DFT (PBEsol) run on Mn2PtNi5 (Pmmm), [100] axis strained uniaxially by -1% finished: longest center-to-vertex distance in the Pt coordination polyhedron = 2.585 Å, average transverse strain = 0.372 %
DFT (PBE) run on GeSi2O6 (C2), +2.4% biaxial strain in the (001) plane finished: total energy per atom referenced to zero strain = 3.049 meV atom⁻¹, avg. in-plane stress (+ = tension) = 1.711 GPa